Calculated properties

Crystal & Case & Functional & Remark & Result \\
\hline
the 180° domain wall on (21-30) in wurtzite Al0.667Sc0.333N & an IDB* with a kink every 2½ cells, whose step moves those kinks, one random arrangement of 216 sites & PBEsol on r²SCAN+rVV10 geometries & not checked against measurements & DW energy 194 mJ/m² \\
the 180° domain wall on (10-10) in wurtzite Al0.833Zn0.083Ti0.083N & the zigzag inversion boundary IDB*, one random arrangement of 216 sites & r²SCAN on r²SCAN+rVV10 geometries & not checked against measurements & DW energy 224 mJ/m²; average activation energy per unit wall area for moving a flat domain wall by one step 393 mJ/m² \\